| Crystal | Symmetry | System | Method | Remark | Substitution energy [eV] |
|---|---|---|---|---|---|
| Sr8Sb5Te | I-4 | Ba substituting for Sr (site 1 of 2), 1 in 16 | PET-OMat-S (machine-learned potential) | - | 0.06 |
| BRh6Ti2 | Fm-3m, No. 225 | Zr_Ti center, 1 in every 8 substituted | SevenNet-0 (machine-learned potential) | - | -0.56 |
| ordered W0.5Mo0.5STe | R3m, No. 160 | Sb_Mo center, 1 in every 4 substituted | r2SCAN | doubtful: it includes the strain energy of another functional's geometry | 4.08 |
| AlAsO4 | Cmmm | N substituting for O (next to 2 Al and 1 As), 1 in 32 | SevenNet-0 (machine-learned potential) | - | 5.04 |
| silica (SiO2) | P6322, No. 182 | Fe_Si center, 1 in every 12 substituted | r2SCAN | doubtful | 6.89 |
| SZr2 | P63/mmc, No. 194 | Sn_Zr center, 1 in every 16 substituted | AM05 | doubtful: it includes the strain energy of another functional's geometry | 0.79 |
| BiIO2Ra | C2/c, No. 15 | N_O center, 1 in every 12 substituted | HSE06 | - | 5.02 |
| wolframite-type magnesium molybdate | - | Pb_Mg center, 1 in every 4 substituted | PET-OMAD-S+D3(BJ) (machine-learned potential) | - | 4.40 |
| ordered Sc2S0.5Se2.5 | C2/m, No. 12 | P_Se center (site 1 of 3), 1 in every 15 substituted | BEEF-vdW | doubtful: it includes the strain energy of another functional's geometry | 1.67 |
| Y5ZrN6 | C2/m | O substituting for N (site 1 of 2), 1 in 18 | rVV10 | doubtful: it includes the strain energy of another functional's geometry | -2.70 |
| BPSi2 | I-42d, No. 122 | Ga_B center, 1 in every 10 substituted | PET-OMat-S (machine-learned potential) | - | 1.42 |
| CuGa3As2Te2 | P-4m2 | Bi substituting for As, 1 in 8 | r2SCAN | - | 1.10 |
| scandium monogermanide (ScGe) | C2/c, No. 15 | As_Ge center, 1 in every 14 substituted | r2SCAN | - | -0.56 |
| CZn | P-3m1, No. 164 | Si_C center, 1 in every 18 substituted | optPBE-vdW | doubtful: it includes the strain energy of another functional's geometry | 2.91 |
| L12 Fe3Ga | Pm-3m | Pb substituting for Ga, 1 in 8 | PBEsol | - | 2.31 |
| pentatantalum trisilicide (Ta5Si3) | Fmmm, No. 69 | Sn_Si center (site 1 of 3), 1 in every 12 substituted | AM05 | doubtful: it includes the strain energy of another functional's geometry | 1.85 |
| 3R-silver gallium oxide | - | Zr_Ga center, 1 in every 7 substituted | PBEsol | - | -2.73 |
| ordered Ga0.25Al0.75As | I-42m, No. 121 | Zn_Al center (site 1 of 2), 1 in every 15 substituted | PET-OMat-S+D3(BJ) (machine-learned potential) | - | 0.81 |
| Cu2NiZn3 | P-3m1, No. 164 | Ag_Cu center (site 3 of 3), 1 in every 12 substituted | PET-OMAD-S (machine-learned potential) | - | 0.32 |
| Ba8CuPd3 | R-3m, No. 166 | Pt_Pd center, 1 in every 6 substituted | r2SCAN | - | -0.83 |
| Rb2CrH5 | P4/mmm | Co substituting for Cr, 1 in 4 | PBEsol | not the ground state | -0.55 |
| CoFe | Pm-3m, No. 221 | Rh_Fe center, 1 in every 16 substituted | MS-PBEl | doubtful: it includes the strain energy of another functional's geometry | 0.54 |
| Hf2InN | R-3m, No. 166 | B_N center, 1 in every 7 substituted | PBEsol | doubtful | 1.72 |
| Ca2LaFeO6 | R-3 | Co substituting for Fe, 1 in 4 | r²SCAN+rVV10 | not the ground state | 1.95 |
| ordered Si0.5Sn0.5 | Pmna, No. 53 | Ga_Sn center, 1 in every 16 substituted | SevenNet-l3i5 (machine-learned potential) | - | -0.24 |
| chalcopyrite copper gallium telluride | - | Mo_Cu center, 1 in every 16 substituted | r2SCAN | - | 3.25 |
| CuMgNiSc | F-43m, No. 216 | Hf_Sc center, 1 in every 8 substituted | MACE-MPA-0 (machine-learned potential) | - | 0.07 |
| galena (PbS) | Fm-3m | Ag substituting for Pb, 1 in 16 | rMS-RPBEl | doubtful: it includes the strain energy of another functional's geometry | 1.46 |
| silicon carbide (SiC) | P3m1, No. 156 | Li_Si center (site 5 of 5), 1 in every 35 substituted | PBEsol | - | 5.78 |
| Hf5Te4 | I4/m, No. 87 | Sr_Hf center (13-fold site), 1 in every 15 substituted | PBEsol | - | 1.00 |
| InSn3 | I4/mmm, No. 139 | Pb_In center, 1 in every 8 substituted | GAM | doubtful | 0.08 |
| CdCuGaS3 | Cm, No. 8 | O_S center (next to 2 Cd, 1 Cu and 1 Ga), 1 in every 18 substituted | PBEsol | - | -0.80 |